DFT results

At the GGA-PBEsol level, Sb substituting for Ga in zinc-blende GaAs (F-43m) (1 in 16) shows a substitution energy of 2.33 eV.
According to HSE06+D3(BJ), trigonal W2SSeTe2 (No. 156) has a calculated widest band gap in the vicinity of the Fermi level of 0.728 eV and a calculated gap between the highest occupied and lowest unoccupied levels of 0.728 eV.
According to HSE, a (11-20)-oriented rhombohedral AgAu2RhSc4 surface (No. 166) (7.1 Å slab) (remark: doubtful: it includes the strain energy of another functional's geometry) has a surface formation energy of 1.21 J m⁻².
At the DD-r²SCANH level, S substituting for Br in CsO3Br (R3m) (1 in 9) shows a calculated widest band gap in the vicinity of the Fermi level of 5.711 eV, a calculated gap between the highest occupied and lowest unoccupied levels of 5.711 eV, a net spin magnetization integrated over the cell of 1 μ_B and a largest on-site spin moment of 0.147 μ_B.
According to r²SCAN+D3(BJ)-ATM, the (010) surface of ScIn2GaN4 (Cm) (6.4 Å film) (remark: doubtful: it includes the strain energy of another functional's geometry) has a surface formation energy of 2.05 J m⁻².
At the HSEsol level, tetragonal ordered Sc0.5Al0.5N (No. 129) shows a calculated lowest direct band-gap energy E_dir of 1.220 eV.
At the N12 level, a (110)-oriented monoclinic Hf3Ca2O8 surface (No. 12) (10.9 Å slab) shows a calculated energy gap of 3.81 eV.
At the vdW-DF2 level, the neutral Ir vacancy in rhombohedral Ir3RuO8 (No. 148) (24 atoms per supercell, pure elements as reference) (remark: doubtful: it includes the strain energy of another functional's geometry) shows a formation energy of 3.25 eV.
At the PBEsol+DMFT level, substitutional S on the O site (site 1 of 3) in rhombohedral Nb4Ba5LiO15 (No. 166) (substituted fraction x = 1/15) shows a largest persistent d-electron local moment in the paramagnet of 0.215 μ_B and a largest unscreened (instantaneous) d-shell local moment of 1.453 μ_B.
According to HSE, hexagonal AlAuNiZr (No. 187) has an electronic density of states near the Fermi level (within about 0.4 eV) of 0.336 states/eV per atom.
At the r²SCAN+D4 level, orthorhombic Ga2Al2InSb5 (No. 44) (remark: doubtful: it includes the strain energy of another functional's geometry) shows a ΔHf of -0.21 eV atom⁻¹.
At the SevenNet-0 (machine-learned potential) level, tetragonal WNb2Si2 (No. 127) shows an atomic volume of 15.7 Å³/atom.
At the GGA-PBEsol level, orthorhombic CdCaCu4Si2Te8 (No. 38) shows a mh* (harmonic average over directions) of 0.150 m_0 and a ΔH_mix relative to Cu2CaSiTe4 (I-42m) and Cu2CdSiTe4 (I-42m) of 9.113 meV per atom.
At the r²SCAN level, Ga substituting for Al in Rb6AlSb3 (P21/m) (1 in 4) shows a cell length a of 10.71 Å, a length of lattice vector b of 6.260 Å, a unit cell dimension c of 12.43 Å, a ⟨d⟩ from the doped site to its 3 NNs of 2.636 Å and a volume change per atom of -0.087 %.
According to GGA-PBEsol, a (11-20)-oriented rhombohedral NiPd3Co3 surface (No. 160) (6.5 Å slab) has a calculated energy gap of 0.00 eV.
According to N12, a neutral Ir vacancy (next to 4 Co and 8 Ir) in Ir3Co (Pmmm) (32-atom cell, Ir-rich) (remark: doubtful: it includes the strain energy of another functional's geometry) has a formation energy of 2.57 eV.
According to r²SCAN+rVV10, substitutional Sb on the Se site (site 2 of 4) in trigonal CrMo2S2Se4 (No. 156) (substituted fraction x = 1/16) (remark: doubtful: the moment doesn't fit the electron count, so bands are partly filled on this k-mesh) has a net spin magnetization integrated over the cell of 7.125 μ_B and a largest on-site spin moment of 2.392 μ_B.
According to r²SCAN+D3(BJ), a (110)-oriented monoclinic CaLi2Br4 surface (No. 12) (12.1 Å slab) has an electron affinity χ of 2.10 eV.
According to GGA-PBEsol, a (100)-oriented monoclinic AlGa3Sc2N6 surface (No. 12) (13.6 Å slab) has an ionization potential (IP) of 4.25 eV.
According to r²SCAN, Nb substituting for W in WAs2 (C2/m) (1 in 12) has a cell length a of 9.099 Å, a length of lattice vector b of 3.358 Å, a unit cell dimension c of 7.710 Å, a ⟨d⟩ from the doped site to its 11 NNs of 2.828 Å and a volume change per atom of 0.537 %.
At the r²SCAN level, hexagonal Ru2CaBa3O9 (No. 194) (remark: not the ground state) shows a ΔHf of -2.35 eV atom⁻¹.
At the GGA-PBEsol level, the neutral Ta vacancy (site 2 of 2) in trigonal NbTaHfN3 (No. 156) (supercell of 48 atoms) shows an electronic density of states near the Fermi level (within about 0.4 eV) of 0.285 states/eV per atom.
According to MACE-MPA-0 (machine-learned potential), orthorhombic Au4TiMg (No. 65) has a Voigt–Reuss–Hill shear modulus of 48.14 GPa, a Young's modulus E in the Hill approximation of 129.2 GPa, a polycrystalline Poisson's ratio ν (Hill average) of 0.342, a longitudinal wave speed cL in a polycrystal of 3.830 km/s, a vt (polycrystal) of 1.878 km/s and a Debye temperature derived from elastic moduli of 242.2 K.
According to r²SCAN, neutral antisite C on the N sublattice (next to 5 Hf and 1 Zr) in orthorhombic ZrHf5C3N3 (No. 38) (24 atoms per supercell, pure elements as reference) has a formation energy of 1.44 eV.
At the r²SCAN level, a (100)-oriented tetragonal Zn5Au2Co surface (No. 139) (9.8 Å slab) shows an electronic density of states near the Fermi level (within about 0.2 eV) of 0.348 states/eV per atom.
According to HSE, substitutional Nb on the Ti site (next to 12 Ti) in tetragonal ZnTi4 (No. 139) (substituted fraction x = 1/20) has a substitution energy of 0.15 eV.
According to r²SCAN+rVV10, a neutral W-on-Mo antisite in WTiMo2Te8 (P-6m2) (48-atom cell) has an average outward relaxation of the first-neighbor shell around the defect of 0.000 Å and a largest host-atom relaxation distance of 0.007 Å.
According to rSCAN, a free-standing 2D crystal of rhombohedral ZnSnSSe (No. 160) (thickness of 2 layers) (remark: doubtful) has an ionization potential (IP) of 5.42 eV.
According to rVV10, a neutral Li interstitial defect in monoclinic Ge3As2P (No. 12) (36 atoms per supercell, pure elements as reference) has a formation energy of -0.51 eV.
At the HSE level, the neutral O vacancy (site 2 of 2) in rhombohedral BiZn2ScO6 (No. 146) (supercell of 40 atoms) shows a calculated widest band gap in the vicinity of the Fermi level of 1.665 eV and a calculated gap between the highest occupied and lowest unoccupied levels of 1.665 eV.
At the GGA-PBEsol level, a neutral Sn vacancy (site 3 of 6) in Sn6GeSi5 (P3m1) (36-atom cell, from the pure elements) (remark: doubtful: it includes the strain energy of another functional's geometry) shows a formation energy of -0.20 eV.
According to r²SCAN, triclinic Sn2Mg2Li4SeS7 (No. 1) has an atomic volume of 22.7 Å³/atom.